Formula & Space group & System & Theory & Remark & Log10 of the vacancies per host atom needed to trap half of the F (100 °C) & Log10 of the vacancies per host atom needed to trap half of the F (400 °C) & Log10 of the vacancies per host atom needed to trap half of the F (800 °C) \\
\hline
TiB₂ & P6/mmm, no. 191 & F at a vacancy trap on the Ti sublattice & r²SCAN+rVV10 on rescaled r²SCAN geometries & not checked against measurements & -43.0 & -24.4 & -15.8 \\
MoP & P-6m2, no. 187 & F at a vacancy trap on the Mo sublattice & r2SCAN & not checked against measurements & -27.8 & -15.9 & -10.3 \\